Computed values

formula; space group; case; method; remark; energy relative to the octahedral (1T) structure [meV/atom]
monoclinic NbTe2; C2/m; -; PET-OMAD-S (machine-learned potential); doubtful: it includes the strain energy of another functional's geometry; -35.06
HfS2; P63/mmc; -; r²SCAN+rVV10; -; 246.0
CrS2; Fd-3m; started as R-3m; DFT-PBEsol; doubtful: it includes the strain energy of another functional's geometry; 28.35